According to AM05, CuLaMgAsP [Cm] has a harmonic mean of the directional hole effective masses of 0.366 mₑ.